First-principles data

the reaction HCOOH* → COOH* + H* on Mo(321) precovered with 3.0 (CH3)3CN per nm², 1.67 nm² cell | r2SCAN+rVV10//rev-vdW-DF2 (remark: the same calculation in rev-vdW-DF2 missed its lab check on clean surfaces' barriers; the layer has a lower arrangement that the search missed; counts from the reactant's rearranged layer; the search may have missed a lower arrangement of the layer; the clean surface's cell may differ in width) | energy of the transition state less that on the clean surface, both relative to the gas: 0.17 eV
gaseous Rh(CH3N(CH3)NH)Cl2 | ωB97X-D3(BJ) | dipole moment: 8.65 D
InP, C_{P}–P_{In}, charge +1, C3v symmetry, local vibrational mode: the highest of 8 found about its light atoms, mainly a stretch of P-C | RPBE at r2SCAN's lattice (remark: further local modes may be missing) | harmonic wavenumber (64-site cell, one k-point): 661 cm-1
the first transition state in the aqueous cleavage of the Zn-Te bond of Zn(OH)(H2O)2-TeH (a cluster model of ZnTe) by HBr, 3 further explicit waters, etchant at 1 mol/L, its parts already together, a path on which the metal first binds the new group; at this point: Zn-Br forms | ωB97M-V/SMD//B3LYP-D4 | Zn-Te Wiberg bond order (bond to the leaving group): 0.47 | intrinsic atomic orbital charge on the central Zn: 1.41 e | intrinsic atomic orbital charge on the leaving Te: -0.65 e | Zn-Br Wiberg bond order (forming bond): 0.05